First-principles data

When near-interface N_O plus H in an a-SiO2/a-InGaZnO4 stack (a-InGaZnO4 side of interface 2, d = 6.3 Å) is calculated with r²SCAN (remark: one site in one model; includes a wider rearrangement of the stack; an unsure charge correction; its depth differs with its charge; the passivant doesn't stay bonded at the defect; not checked against measurements), the E_b(H) referenced to H interstitial 6.0 Å inside a-InGaZnO4, bound > 0, E_F = E_V of a-InGaZnO4 is 0.20 eV and the binding energy versus interstitial H 6.0 Å into amorphous InGaZnO4, positive if bound, E_F at the center of the a-InGaZnO4 band gap is 0.20 eV.